ZnF2(110) surface with one added formula unit of ZnF2, ligand transfer F* + BCl3 → Cl* + BFCl2, which hands Cl to the added Zn atom (originally bonded to 5 F), 1.65 nm² supercell by r2SCAN+rVV10 -> Cl-Zn distance at the transition state (a bond that the reaction forms) 2.16 Å, B-F distance at the transition state (a bond that the reaction forms) 1.35 Å, B-Cl distance at the transition state (a bond that the reaction breaks) 2.60 Å, F-Zn distance at the transition state (a bond that the reaction breaks, shorter of two) 2.18 Å, F-Zn distance at the transition state (a bond that the reaction breaks, longer of two) 2.88 Å, lower bound on the transition state's imaginary frequency 103 cm-1